Computed values

Calculations on Zn_Cu in CuMg2GaS4 (copper magnesium gallium sulfide) (space group I-42m, tetragonal) (at the chemical potential limit most favorable to the defect) with r2SCAN with HSE06 band edges (remark: further charges may be stable) yield a defect formation energy ΔHD,q (q = +1, EF = EV) of -1.29 eV and a defect formation energy ΔHD,q (q = -1, EF = EV) of 4.45 eV.
With r2SCAN with HSE06 band edges, we obtain for H_i in RbIn5S8 (rubidium indium sulfide) (space group C2/m, monoclinic) (at the chemical potential limit most favorable to the defect) (remark: further charges may be stable) a defect formation energy ΔHD,q (q = +1, EF = EV) of -0.51 eV.